Al(CH₃CH(CH₂)CH₃)2* + NiCl₂* → Al(CH₃CH(CH₂)CH₃)2Cl* + NiCl* on the Al-terminated NiAl(100) surface by RPBE//rev-vdW-DF2 (remark: this method puts whole depositions too far uphill) => surface reaction energy ΔE, each adsorbate in its own cell 0.15 eV
interstitial O near the interface of amorphous HfO2 on amorphous InGaZnO4, 3.2 Å into the amorphous HfO2 from interface 2, bonded to 1 Hf + 1 O at charge +2, bonded to 1 Ga + 2 In + 1 Zn at charge -2, Fermi level at the VBM of amorphous InGaZnO4, against O2 molecules by HISS (remark: one site in one model; its depth differs with its charge; not checked against measurements) => E^f (q = +1) -0.28 eV
Si(100)-(2×1), with one Br on each dimer atom, after replacing 1.7 Br per nm² by F, 1.18 nm² cell by r2SCAN+rVV10 (remark: this method missed its lab check on level shifts) => Ev of the slab's upper half relative to E_vac -6.09 eV, conduction band edge of the slab's upper half on the absolute (vacuum) scale -4.82 eV
stibnite Sb₂S₃, H_{S} defect, on the 4c site with 3 Sb neighbours at a mean 2.75 Å by HSE06 (remark: this method missed its lab check) => transition level ε(+1/−1) measured from the VBM 1.34 eV, transition level ε(+1/−1) measured down from the CBM 0.49 eV